First-principles data

At the r2SCAN level, a Ni2Pd2Pt5(001) slab in I4/mmm shows a surface formation energy of 1.77 J/m². According to r2SCAN+U, Reuss's bound at 300 K, Li3VO4 (trilithium vanadate) in P-43m has a r2SCAN+U Reuss bulk modulus B_R at 300 K of 66.1 GPa. According to r2SCAN, Be49C17N10 in F-43m has a net spin moment of 0.00 μB per atom. At the r2SCAN level, Nd6Y6B5I49 in C2 shows a ΔE_f of -1.21 eV/atom. According to r2SCAN, V2W4O17 in C2/m has a surface area fraction of the dominant form on the equilibrium crystal shape of 62 %. At the the study of adsorption in HSE06 (starting from r2SCAN+rVV10's structures) level, a CsCuHfSe3(010) slab in Cmcm (slab: large) shows an E_ads of CO (HSE06) of -0.12 eV. At the r2SCAN level, the (130) surface of NaAlO2 (sodium aluminum dioxide) in Cm (remark: may be polar) shows a surface formation energy of 1.29 J/m². At the r2SCAN level, FeV3N4 in P-6m2 shows a ρ of 6.49 g/cm^3, a decomposition energy ΔE_d (compound minus competing phases) of 43 meV per atom, a cohesive energy of the solid of 5.74 eV/atom and a D(E_F) of 0.16 per eV per atom. At the HSE06 level, Rb2ScHfO3N in Pmm2 shows a calculated VBM–CBM gap of 3.80 eV. At the r2SCAN+rVV10 level, monoclinic gallium monotelluride shows an E_b (hydrogenic donor) of 38.3 meV, a donor Bohr radius of 17.3 Å and a total (electronic + ionic) dielectric constant ε_0 for screening of a point charge of 10.5. At the HSE06 level, Zn3O2F2 in F-43m shows a calculated direct band gap of 2.42 eV, a ρ of 5.41 g/cm^3 and a decomposition energy ΔE_d (compound minus competing phases) of 170 meV per atom. At the r2SCAN level, Ni13Pd5In6N4 in P4/mmm shows a calculated VBM–CBM gap of 0.00 eV.